Computed values

Within r2SCAN, Ti4RuGe in P1 is found to have a crystal density of 6.32 g cm⁻³, a decomposition energy ΔEd (compound minus competing phases) of 98 meV/atom, an atomisation energy per atom of 5.34 eV/atom and a DOS at the Fermi level of 0.59 per eV per atom.
calcium zirconium selenide (Ca3ZrSe4) in No. 156 was studied in r2SCAN+rVV10, where its crystal density equals 4.58 g cm⁻³, its decomposition energy ΔEd (compound minus competing phases) equals 118 meV/atom and its atomisation energy per atom equals 4.96 eV/atom.